Simulation summary

formula & symmetry & method & remark & ΔH_mix relative to Ba2SrV2O8 (R-3m) and SrPb2V2O8 (R-3m) [meV atom⁻¹] \\
\hline
BaSrPbV2O8 & No. 160 & DFT-HSE06 & doubtful: the cell and its end members may not have kept one structure & -2.374 \\